When the reaction MoO2(acac)2 → C10H13MoO6* + H* (by C-H scission, with the H going to the surface's N; MoO2(acac)2 = bis(acetylacetonato)dioxomolybdenum) on clean (100) surface of TiN (1.78 nm² supercell) is calculated with r2SCAN+rVV10, the length of the new H-N bond in the product is 1.02 Å.